{"compound": "NaLi2CrO4", "space_group": "I-42m", "system": "at 7.5 GPa", "method": "r²SCAN", "lattice constant a [Å]": 4.980, "length of lattice vector c [Å]": 6.388, "ρ_calc [g/cm3]": 3.204, "⟨dNN⟩ [Å]": 1.832, "shortest Li–neighbor distance in the first coordination shell [Å]": 1.904, "first-shell Li bond distance (max.) [Å]": 1.904}
{"compound": "Pt2CoPdNi4Si4", "space_group": "Amm2", "system": "+1% (001) biaxial strain", "method": "HSE", "volume [A^3/atom]": 12.2}
{"compound": "NaBaLaBr6", "space_group": "P3", "system": "+0.5% (0001) biaxial strain", "method": "r²SCAN", "remark": "doubtful", "hole effective mass (harmonic mean over directions) [mₑ]": 0.927}
{"compound": "AgGaSO", "space_group": "Pc", "system": "P1 order with 50% unlike pairs", "method": "B1WC", "remark": "doubtful: it includes the strain energy of another functional's geometry", "configurational energy (I212121 ordering taken as zero) [meV/atom]": 14.09}
{"compound": "MgTaPd6", "space_group": "P4/mmm", "method": "r²SCAN", "formation enthalpy [eV/atom]": -0.55}
{"compound": "C6H4BClF3PO2", "space_group": "C2/c", "method": "DFT-LDA", "theoretical electronic band gap [eV]": 3.19}
{"compound": "SrCaTi4O10", "space_group": "P1", "system": "-1% biaxial strain in the (100) plane", "method": "r²SCAN", "remark": "doubtful", "effective mass of electrons [mₑ]": 1.24}
{"compound": "Fe2Si", "space_group": "P-3m1", "system": "-0.8% uniaxial deformation along [0001]", "method": "GGA-PBEsol", "near-Fermi-level density of states (DOS, window half-width ≈ 0.2 eV) [states/eV per atom]": 0.576, "spin polarisation near the Fermi level [%]": 53.12, "max. atomic spin moment ms [μB]": 2.513, "spin-orbit-induced magnetic anisotropy energy (positive for an easy axis) [meV/atom]": -0.044, "MCA energy density (+ easy axis, − easy plane) [MJ/m³]": -0.684, "atomic orbital magnetic moment (most magnetic element) [μB]": 0.014}
{"compound": "CdHg3Te4", "space_group": "I-42m", "system": "-1% biaxial strain in the (100) plane", "method": "r²SCAN", "length of lattice vector c [Å]": 13.01, "ρ_calc [g/cm3]": 7.217, "⟨dNN⟩ [Å]": 2.837, "shortest Hg–neighbor distance in the first coordination shell [Å]": 2.840, "first-shell Hg bond distance (max.) [Å]": 2.842, "perpendicular strain ε⊥ along the (100) normal [%]": 1.383}
{"compound": "Mg2Y6N", "space_group": "Fm-3m", "method": "HSE", "bulk modulus [GPa]": 53}
{"compound": "Cs2SnCl5Br", "space_group": "I4mm", "system": "on the lattice of Cs2GeCl5Br", "method": "DD-RSH-CAM", "theoretical minimum vertical band gap [eV]": 5.107}
{"compound": "PuAl3", "space_group": "Pm-3m", "method": "DFT-LDA", "isotropic aggregate VS [km s⁻¹]": 3.111, "elastic Debye temperature θD [K]": 388.8}